1. Sn2Nb2O7 (#12): TASK excess of the minimum direct energy gap over Eg (DFT, TASK functional) 0.09 eV
2. Mg2CdZn2Se5 (Imm2): TASK excess of the minimum direct energy gap over Eg (DFT, TASK functional) 0.01 eV